At the PET-MAD-S 1.6+D3(BJ) (machine-learned potential) level, ε-indium(III) sulfide (biaxially strained by -0.5% in the (10-10) plane) shows a strain energy of 0.371 meV atom⁻¹ and a half-trace of the in-plane stress tensor (compression negative) of -0.560 GPa.
At the PBEsol level, TiVGe [I4/mmm] (+1% axial strain in the [100] direction) shows an electronic DOS in a window of about ±0.2 eV centered on the Fermi energy of 0.565 states/eV per atom, a strain energy of 0.179 meV atom⁻¹ and a uniaxial stress σ (positive in tension) of 0.407 GPa.
According to mBEEF, MgYScAu2 [I-4m2] has a calculated band-gap energy of 0.00 eV.
According to HSE06, MgYAlPb2 [P3m1] has a B0 of 52 GPa.